Calculated properties

HfZrB4 in P6/mmm, No. 191 was studied in DFT (PBEsol), where its K_0 equals 258 GPa.
Within DFT (PBEsol), BaSrCdB2O6 in Cm, No. 8 is found to have a K_0 of 92 GPa.
Within HSE06 hybrid DFT, SnPb2O6 in C2/m, No. 12 is found to have a K_0 of 109 GPa.
CaAl2Si2O8 (CAS2) in P-3, No. 147 was studied in MACE-MPA-0 (machine-learned potential), where its K_0 equals 94 GPa. In experiments on CaAl2Si2O8 (anorthite, P-1), the bulk modulus is 84.2 GPa (single crystal, 298 K, adiabatic).
Within HISS, TlZrS2Cl in P21/m is found to have a K_0 of 31 GPa.
CaAsN in P21/m, No. 11 was studied in HSE06 hybrid DFT, where its K_0 equals 66 GPa.
CuAgCdSiSe2Te2 in P1, No. 1 was studied in DFT (PBEsol), where its K_0 equals 56 GPa.
Within HSE06 hybrid DFT, Sc2HfO2 in Immm, No. 71 is found to have a K_0 of 159 GPa.
MnPt8 in I4/mmm, No. 139 was studied in MACE-MPA-0 (machine-learned potential), where its K_0 equals 242 GPa.
GaAl3N3P in Amm2, No. 38 was studied in vdW-DF3-opt2, where its K_0 equals 145 GPa.
PtAg3 in C2/m was studied in DFT (PBEsol), where its K_0 equals 154 GPa.
Nb2VZn in P4/mmm, No. 123 was studied in MACE-MPA-0 (machine-learned potential), where its K_0 equals 143 GPa.
Within optB88-vdW, SrCaZn2Cl8 in I-4, No. 82 is found to have a K_0 of 40 GPa.
Within DFT (PBEsol), Cs2KNaOI2 in Immm, No. 71 is found to have a K_0 of 14 GPa.
Ti6GaSb in Pm-3, No. 200 was studied in DFT (PBEsol), where its K_0 equals 127 GPa.
Within DFT (PBEsol), Hf4Ga2CN in P-3m1, No. 164 is found to have a K_0 of 158 GPa.